Simulation summary

CuZn$_{3}$InS$_{5}$ [P1, no. 1] (temperature: 300) was studied in Boltzmann equation in the hybrid HSE06, where its mean phonon thermal conductivity at 300 K from Boltzmann transport with the HSE06 hybrid functional equals 11.51 W/(m·K), its phonon thermal conductivity κ$_{ph}$ in the direction where it is lowest, from the Boltzmann equation with HSE06 at 300 K equals 10.79 W/(m·K), its HSE06 Boltzmann-transport lattice thermal conductivity anisotropy (highest/lowest direction) at 300 K equals 1.16, its mean relative phonon linewidth at 300 K (BTE, HSE06) equals 2.34 % and its relative coherence contribution to the lattice thermal conductivity at 300 K (BTE, HSE06) equals 1.94 %.
Ca$_{2}$ZnN$_{2}$ [I4/mmm, no. 139] (temperature: 300) was studied in Boltzmann equation in the hybrid HSE06, where its mean phonon thermal conductivity at 300 K from Boltzmann transport with the HSE06 hybrid functional equals 11.49 W/(m·K), its phonon thermal conductivity κ$_{ph}$ in the direction where it is lowest, from the Boltzmann equation with HSE06 at 300 K equals 10.32 W/(m·K), its HSE06 Boltzmann-transport lattice thermal conductivity anisotropy (highest/lowest direction) at 300 K equals 1.34, its mean relative phonon linewidth at 300 K (BTE, HSE06) equals 1.55 % and its relative coherence contribution to the lattice thermal conductivity at 300 K (BTE, HSE06) equals 1.86 %.
Within Boltzmann equation in the hybrid HSE06, MgHgSi2P4 [I-4] (temperature: 300) is found to have a mean phonon thermal conductivity at 300 K from Boltzmann transport with the HSE06 hybrid functional of 7.57 W/(m·K), a phonon thermal conductivity κ$_{ph}$ in the direction where it is lowest, from the Boltzmann equation with HSE06 at 300 K of 7.35 W/(m·K), a HSE06 Boltzmann-transport lattice thermal conductivity anisotropy (highest/lowest direction) at 300 K of 1.04, a mean relative phonon linewidth at 300 K (BTE, HSE06) of 1.08 % and a relative coherence contribution to the lattice thermal conductivity at 300 K (BTE, HSE06) of 1.51 %.
Sb$_{8}$Te$_{9}$ [R$\bar{3}$m, no. 166] was studied in Boltzmann equation in the hybrid HSE06+D3 (remark: without scattering by electrons), where its mean phonon thermal conductivity at 300 K from Boltzmann transport with the HSE06 hybrid functional equals 1.96 W/(m·K).
Within Boltzmann equation in the hybrid HSE06, BeHgSn$_{2}$As$_{4}$ [I$\bar{4}$2m, no. 121] (temperature: 300) (remark: k-mesh untested) is found to have a mean phonon thermal conductivity at 300 K from Boltzmann transport with the HSE06 hybrid functional of 7.17 W/(m·K), a phonon thermal conductivity κ$_{ph}$ in the direction where it is lowest, from the Boltzmann equation with HSE06 at 300 K of 5.42 W/(m·K) and a HSE06 Boltzmann-transport lattice thermal conductivity anisotropy (highest/lowest direction) at 300 K of 1.49.
WO$_{3}$ [P2$_{1}$/c, no. 14] (temperature: 300) was studied in Boltzmann equation in the hybrid HSE06, where its mean phonon thermal conductivity at 300 K from Boltzmann transport with the HSE06 hybrid functional equals 7.87 W/(m·K), its phonon thermal conductivity κ$_{ph}$ in the direction where it is lowest, from the Boltzmann equation with HSE06 at 300 K equals 5.16 W/(m·K), its HSE06 Boltzmann-transport lattice thermal conductivity anisotropy (highest/lowest direction) at 300 K equals 1.98, its mean relative phonon linewidth at 300 K (BTE, HSE06) equals 2.74 % and its relative coherence contribution to the lattice thermal conductivity at 300 K (BTE, HSE06) equals 7.36 %.
wurtsalt ZnZrN2 [P3m1] (temperature: 300) was studied in Boltzmann equation in the hybrid HSE06, where its mean phonon thermal conductivity at 300 K from Boltzmann transport with the HSE06 hybrid functional equals 9.25 W/(m·K), its phonon thermal conductivity κ$_{ph}$ in the direction where it is lowest, from the Boltzmann equation with HSE06 at 300 K equals 8.90 W/(m·K), its HSE06 Boltzmann-transport lattice thermal conductivity anisotropy (highest/lowest direction) at 300 K equals 1.06, its mean relative phonon linewidth at 300 K (BTE, HSE06) equals 3.00 % and its relative coherence contribution to the lattice thermal conductivity at 300 K (BTE, HSE06) equals 2.00 %.
CaGa$_{2}$SnAs$_{4}$ [I$\bar{4}$2m, no. 121] (temperature: 300) was studied in Boltzmann equation in the hybrid HSE06, where its mean phonon thermal conductivity at 300 K from Boltzmann transport with the HSE06 hybrid functional equals 3.33 W/(m·K), its phonon thermal conductivity κ$_{ph}$ in the direction where it is lowest, from the Boltzmann equation with HSE06 at 300 K equals 2.96 W/(m·K), its HSE06 Boltzmann-transport lattice thermal conductivity anisotropy (highest/lowest direction) at 300 K equals 1.19, its mean relative phonon linewidth at 300 K (BTE, HSE06) equals 1.53 % and its relative coherence contribution to the lattice thermal conductivity at 300 K (BTE, HSE06) equals 4.33 %.